Simulation summary

- SrInF5 (C2/c): r2SCAN meta-GGA rms displacement at 298 K (F, a) 0.169 Å, rms displacement at 298 K (F, b) 0.166 Å, rms displacement at 298 K (F, c) 0.175 Å